DFT results

r²SCAN+rVV10 predicts that trigonal Ni2PdF6 (nickel palladium fluoride) (P-31m) has a shear modulus G of 36 GPa and a Young's modulus E of 97 GPa.

r²SCAN+rVV10 gives rhombohedral Lu3Zn2P3S2 (R3m) (ISPIN = 1) a shear modulus G of 48 GPa and a Young's modulus E of 122 GPa.

r²SCAN+rVV10 gives rhombohedral holmium oxyfluoride a shear modulus G of 76 GPa and a Young's modulus E of 198 GPa.

DFT-r2SCAN gives monoclinic Li2MnO3 a shear modulus G of 91 GPa and a Young's modulus E of 220 GPa.

DFT-r2SCAN gives hexagonal LaNi3Cu2 intermetallic (P6/mmm) a shear modulus G of 55 GPa and a Young's modulus E of 145 GPa.

DFT-PBE gives YZn2 (Imma) a shear modulus G of 40 GPa and a Young's modulus E of 99 GPa.

DFT-r2SCAN gives cubic NiZnGe (nickel zinc germanide) (F-43m) a shear modulus G of 37 GPa and a Young's modulus E of 101 GPa.

r²SCAN+rVV10 gives CaPdF4 (I4/mcm) (no spin) a shear modulus G of 35.5 GPa and a Young's modulus E of 94.1 GPa.

DFT-PBE gives Na3SbS3 (R3m) a shear modulus G of 6 GPa and a Young's modulus E of 17 GPa.

r²SCAN+rVV10 gives trigonal BiIn2Te2 (bismuth indium telluride) (P-3m1) a shear modulus G of 13 GPa and a Young's modulus E of 32 GPa.

r²SCAN+rVV10 gives orthorhombic RbAgHfTe3 (rubidium silver hafnium telluride) (Cmcm) a shear modulus G of 19 GPa and a Young's modulus E of 48 GPa.

DFT-PBE predicts that NdN (Fm-3m) has a shear modulus G of 96.5 GPa and a Young's modulus E of 235 GPa.

DFT-r2SCAN gives RbNbS2 (P63/mmc) a shear modulus G of 47 GPa and a Young's modulus E of 117 GPa.

DFT-r2SCAN predicts that tetragonal La2Ir2Pt2P3 (lanthanum iridium platinum phosphide) (I-4m2) has a shear modulus G of 77 GPa and a Young's modulus E of 199 GPa.

DFT-r2SCAN gives tetragonal Hf2Co3NiSi4 (hafnium cobalt nickel silicide) (P-4m2) a shear modulus G of 111.7 GPa and a Young's modulus E of 282 GPa.

DFT-PBE gives rhombohedral Ti2B2C (R-3m) a shear modulus G of 225.2 GPa and a Young's modulus E of 518 GPa.

DFT-r2SCAN gives monoclinic lithium metagermanate (C2/c) a shear modulus G of 110.7 GPa and a Young's modulus E of 262 GPa.

r²SCAN+U gives rhombohedral Li2MgMnF6 (lithium magnesium manganese fluoride) (R3) a shear modulus G of 38.7 GPa and a Young's modulus E of 99 GPa.

DFT-PBE gives trigonal LuSF (P-3m1) a shear modulus G of 39 GPa and a Young's modulus E of 100 GPa.

DFT-PBE gives cubic MgZr2Nb intermetallic (Fm-3m) a shear modulus G of 24 GPa and a Young's modulus E of 67 GPa.

DFT-r2SCAN gives LaMgZn2 (Fm-3m) a shear modulus G of 33.4 GPa and a Young's modulus E of 84 GPa.

DFT-r2SCAN predicts that monoclinic VMoB4 (vanadium molybdenum boride) (P2_1/m) has a shear modulus G of 241 GPa and a Young's modulus E of 568 GPa.

DFT-r2SCAN predicts that orthorhombic PtCuB (platinum copper boride) (Fddd) has a shear modulus G of 61 GPa and a Young's modulus E of 162 GPa.

DFT-r2SCAN predicts that tetragonal La2Zr2As2O3 (I4/mmm) has a shear modulus G of 36 GPa and a Young's modulus E of 94 GPa.